| formula | case | theory | result |
|---|---|---|---|
| aqueous species Zn(CHN₄)(H₂O)₅⁺ | octahedral, singlet, ligand bound by 1 ring N; ligand, in any protonation state: tetrazolate | ωB97M-V/SMD//B3LYP-D4 with no outer waters | IAO charge on Zn 1.56 e; intrinsic atomic orbital charge on the tetrazolate ligand -0.83 e; average H2O ligand charge (IAO) 0.05 e; charge of the most positive hydrogen atom in the intrinsic atomic orbital basis 0.434 e |
| aqueous [Zn(C2H7NO)2(H2O)2]²⁺ | octahedral, singlet, ligand bound by 2 alcohol OH and 2 amine N, protonated at coordinated alcohol O ×2; ligand, in any protonation state: ethanolamine | ωB97M-V/SMD//B3LYP-D4 with no outer waters | IAO charge on Zn 1.53 e; mean intrinsic atomic orbital charge per ethanolamine ligand 0.17 e; average H2O ligand charge (IAO) 0.06 e; charge of the most positive hydrogen atom in the intrinsic atomic orbital basis 0.434 e |
| neutral complex [Zn(HO₂)₂(H₂O)₃] in water | trigonal bipyramidal, singlet, ligand bound by 2 O, protonated at O ×2; ligand, in any protonation state: peroxide | ωB97M-V/SMD//B3LYP-D4 with no outer waters | IAO charge on Zn 1.55 e; mean intrinsic atomic orbital (IAO) charge per HO₂ ligand -0.80 e; average H2O ligand charge (IAO) 0.02 e; charge of the most positive hydrogen atom in the intrinsic atomic orbital basis 0.436 e |